Computed values

We ran LDA on Mn4Fe2PtNi3 in P4mm, no. 99 and found that its magnetization M is 1.3 μB/atom.
When C8H12O4 in P-1, no. 2 is calculated with BEEF-vdW (remark: doubtful), the electron effective mass is 4.80 mₑ.
We ran SCAN+rVV10 on AuCuFe2O4 in P-6m2 (+1.2% biaxial strain in the (0001) plane) and found that its density of states N(E) averaged over approximately E_F ± 0.2 eV is 0.382 states/eV per atom, its spin polarisation in the vicinity of the Fermi level is -66.87 %, its largest atomic spin magnetic moment is 4.105 μ_B, its strain energy per atom is 1.746 meV atom⁻¹ and its half-trace of the in-plane stress tensor (compression negative) is 2.698 GPa.
We ran r2SCAN on LaYSn2Sb2O12 in P31m and found that its unit-cell parameter a is 5.322 Å, its c-axis length is 10.18 Å, its D_calc is 5.990 g/cc, its ⟨d_NN⟩ is 2.056 Å, its distance from lanthanum to the closest atom in its first coordination shell is 2.316 Å and its distance from lanthanum to the furthest atom in its first coordination sphere is 2.316 Å.